Calculated properties

Compound, Symmetry, Method, Remark, net magnetization [Bohr magnetons per atom]
Cu8Cr4Ge7O24, P2/m, r²SCAN+U, -, 0.00
copper bismuth oxide, P4/ncc, r²SCAN+U, -, 0.00
Li3MgNi3OsO8, P2, r²SCAN+U, -, 0.00
Sr2Zn2TiN4, Ccce, r2SCAN, -, 0.00
TeSe2, P31, r²SCAN+D4, -, 0.00
manganese aluminum, P42/mmc, r2SCAN, -, 1.48
InTiO, P-1, r2SCAN, the magnetic order is undecided, 0.00
Yb2MoN4, P21212, r2SCAN, -, 0.00